Calculated properties

OFR2 predicts that orthorhombic HfTi2Ga4 [Immm] has a near-Fermi-level density of states (DOS, window half-width ≈ 0.2 eV) of 0.477 states/eV per atom. PET-OMat-S (machine-learned potential) gives orthorhombic Mn2Fe4CoNi5 [Pmm2] a mean atomic volume of 11.1 A^3/atom. PBEsol+DMFT gives orthorhombic Ni6AgAl2 [Fmmm] (on the lattice of Pd6AgAl2) a calculated VBM–CBM gap of 0.00 eV. rSCAN predicts that trigonal Al6NP4As [P3m1] (at 6 GPa) has a mean atomic volume of 18.0 A^3/atom. GW (G0W0 from PBE) gives monoclinic Rb2SrZn2S4 [C2/m] (on the lattice of Cs2SrZn2S4) a calculated VBM–CBM gap of 3.53 eV. r2SCAN gives orthorhombic Ta3C [Cmcm] (on the lattice of V3C) a mean nearest-neighbour distance of 2.192 angstrom and a Ta-site bond distance averaged over the first neighbor shell of 2.519 angstrom. PBEsol gives cubic Cu7Ag [Fm-3m] a formation energy from the elements of 0.06 eV per atom. PBEsol gives orthorhombic W2Mo [Cmcm] (+2.4% biaxial strain in the (001) plane) a near-Fermi-level density of states (DOS, window half-width ≈ 0.2 eV) of 0.515 states/eV per atom, an E(ε) − E(0) of 27.32 meV per atom and a mean biaxial stress (tension positive) of 11.15 GPa. AM05 gives tetragonal Sc5PdSi4 [P4/mmm] (remark: doubtful: the cell's symmetry or starting geometry may have kept it from a lower structure) a near-Fermi-level density of states (DOS, window half-width ≈ 0.2 eV) of 1.016 states/eV per atom. LDA predicts that rhombohedral InAl6Sb7 [R3] has a harmonic mean of the directional hole effective masses of 0.161 m_0. PBEsol+SOC predicts that cubic NiRhAl2 [Fm-3m] has a near-Fermi-level density of states (DOS, window half-width ≈ 0.2 eV) of 0.597 states/eV per atom. vdW-DF2 gives rhombohedral BaSrIrMg [R3m] a calculated VBM–CBM gap of 0.00 eV. B3LYP predicts that monoclinic InBrF [C2/m] has a calculated smallest direct gap of 3.231 eV. r2SCAN gives Li4Co7O16 [P21] a Debye temperature (elastic) of 560.2 K. HSE06 gives tetragonal LaMn2Sn2 [I4/mmm] a formation energy from the elements of -0.49 eV per atom. optB88-vdW gives tetragonal NbAu [P4/mmm] (-1% biaxial strain in the (001) plane) a mean atomic volume of 17.6 A^3/atom. MACE-MPA-0 (machine-learned potential) gives In2Al2SeS3 [C2/m] (C2/m order with 40% unlike pairs) a formation energy from the elements of -0.76 eV per atom. HSE06 predicts that trigonal magnesium hexafluorostannate (MgSnF6) [P312] has a C33 of 114.3 GPa, a C44 of 51.82 GPa, a Poisson's ratio (Voigt–Reuss–Hill average) of 0.205, an aggregate compressional wave velocity V_P of 4.808 km/s, a S-wave velocity of the polycrystalline material of 2.928 km/s and a Debye temperature (elastic) of 411.5 K. PET-OMat-S (machine-learned potential) predicts that tetragonal PrAgAl3 [I4mm] has a modulus of rigidity (Hill average) of 41.95 GPa, a Hill-averaged Young's modulus of 106.6 GPa, a C11 of 123.8 GPa, a C12 of 43.77 GPa, a C13 of 61.47 GPa and a C33 of 116.0 GPa. TM gives Tl3BiTe4 [I4/mmm] (remark: doubtful: the average over energy may be far from the value at the Fermi level itself, and can even change the other way) a near-Fermi-level density of states (DOS, window half-width ≈ 0.2 eV) of 0.509 states/eV per atom. r2SCAN gives orthorhombic Be2Ag4SiGeTe8 [Amm2] a near-Fermi-level density of states (DOS, window half-width ≈ 0.4 eV) of 0.179 states/eV per atom. r²SCAN0 predicts that trigonal InAlPAs [P3m1] has a calculated smallest direct gap of 2.681 eV. LDA predicts that C10H2F4O2S [P-1] (at 1 GPa) has a calculated smallest direct gap of 2.792 eV. AM05 predicts that rhombohedral Cs3MoO3H3 [R3] has a calculated VBM–CBM gap of 2.83 eV.